* a-Si₃N₄ surface bearing 4.3 NH₂ groups and 4.3 NH groups per nm², reaction [C5H7O2]* + TiCl4 → Cl* + [C5H7O2]TiCl3 at a full inhibitor layer of acetylacetone (enol) (bound by Hacac + NH2* → C5H7O2* + NH3; 3.4 per nm²), less one molecule per cell,, cell footprint 1.16 nm²: r2SCAN+rVV10 (remark: one patch of a glass that a learned potential made; the slab has a lower form) dTS(Ti–O), reacting atoms 2.12 Å, dTS(Cl–Si), reacting atoms 2.61 Å, dTS(Ti–Cl), reacting atoms 2.46 Å, dTS(O–Si), reacting atoms 2.15 Å